Simulation summary

LDA run on two-dimensional NbOBr₂ monolayer with the NbOI₂-type lattice, ε_halogen-bridged = +2%, other axis fixed, relaxed from a polar start (remark: the same calculation in r2SCAN+rVV10 missed its lab check; it has no polar well) finished: polar metal displacement dM along the metal–oxygen chain = 0.000 Å
PBEsol run on NbOI₂-type monolayer TaOFCl oriented with F above and Cl below, geometry optimization started from a polar phase (remark: the same calculation in r2SCAN+rVV10 missed its lab check; it has no polar well) finished: polar metal displacement dM along the metal–oxygen chain = 0.000 Å